Simulation summary

When the reaction [C5H4N]* + Mo(cht)(CO)3 → [C5H4N]Mo(cht)(CO)2* + CO (Mo(cht)(CO)3 = tricarbonyl(cycloheptatriene)molybdenum) at a full inhibitor layer of pyridine (bound by pyridine → C5H4N* + ½ H2; 4.6 per nm²) on clean Mo(110) surface (simulation cell cross-section 1.54 nm²) is calculated with optB88-vdW//r2SCAN+rVV10 (remark: not checked against measurements; a spectator ligand has slipped on or left its metal), the reaction energy (from the separated reactants to the adsorbed products) is 0.90 eV and the reaction energy (from the separated reactants to the separated products) is 2.86 eV.
When the reaction CHCHCHCHCHCHCCH* + O* → CHCHCHCHCHCHCC* + OH* on Cu(111) is calculated with rev-vdW-DF2 (remark: not checked against measurements), the reaction energy (each species adsorbed separately) is -0.29 eV.
We ran r2SCAN+rVV10//rev-vdW-DF2 on COH* dissociation into OH* and C* on the Al-terminated γ-TiAl(110) surface (remark: not checked against measurements; the slab's lower magnetic state isn't used) and found that its reaction energy (each species adsorbed separately) is -1.65 eV.
When the reaction CH2C* → CH2* + C* on Al-terminated θ-CuAl2(001) is calculated with RPBE//rev-vdW-DF2 (remark: not checked against measurements), the reaction energy (each species adsorbed separately) is -0.15 eV.
When *CH2NH → *CH2N + *H on t-MoSi2(112) (tetragonal phase, Si-terminated) is calculated with rev-vdW-DF2 (remark: not checked against measurements), the reaction energy (each species adsorbed separately) is -0.18 eV.
When the etch step (*O)3Si(OH) + HF(g) + HF(g) → (*O)3SiF + HF(g) + H2O(g) (HF replacing OH, with a second HF as the proton's relay) on a-SiO2 slab carrying 1.4 free OH per nm² of surface (reacting Si initially has O nearest neighbors at 1.62, 1.64, 1.64 and 1.66 Å and loses its bond to the one at 1.62 Å, 1.45 nm² cell) is calculated with HSE06-D3(BJ)//r2SCAN+rVV10 (remark: not checked against measurements; one patch of a glass that a learned potential made; one site of one small amorphous model; other bonds change too; the surface is metastable, as it has a lower form), the reaction energy (from the separated reactants to the separated products) is -0.38 eV, the reaction energy (from the separated reactants to the adsorbed products, before desorption) is -1.10 eV and the desorption energy of both gaseous products is 0.72 eV.
When the etch step (*Si)(*SiH)2SiH + H(g) → (*SiH)2SiH2 + *Si• (H• breaking the Si-Si back bond) on Si(110), with one H on each top Si atom (1.25 nm² cell) is calculated with HSE06-D3(BJ)//r2SCAN+rVV10 with a CCSD(T) cluster correction (remark: not checked against measurements), the reaction energy (from the separated reactants to the product) is -0.90 eV.
We ran rev-vdW-DF2//r2SCAN+rVV10 on the reaction CH3O3S* → CH3* + O3S* at a full inhibitor layer of methanesulfonic acid (bound by MeSO3H → CH3SO3* + ½ H2; 5.7 per nm²) on clean Ru(0001) surface (simulation cell cross-section 1.57 nm²) (remark: r2SCAN+rVV10 missed its lab check on layers' densities and losses; a product that is written as adsorbed lies loose; the products may lie far above their lowest places) and found that its reaction energy (to the adsorbed products) is 1.05 eV.